First-principles data

Crystal & Symmetry & Method & Result \\
\hline
the Σ3 (55-7)/(-1-13)[1-10] asymmetric tilt grain boundary in fcc Rh & - & r²SCAN & nearest-neighbor Rh-Rh distance (shortest) 2.42 angstrom \\
orthorhombic Rh₃Si₄ & Pnma, #62 & rev-vdW-DF2 & nearest-neighbor Rh-Rh distance 2.894 angstrom; closest Rh-Si contact 2.329 angstrom; nearest-neighbor Si-Si distance 2.596 angstrom \\